Computed values

According to optB86b-vdW, AgLiCdSiS4 in I-4 has a median optical transition energy E_med of 5.915 eV.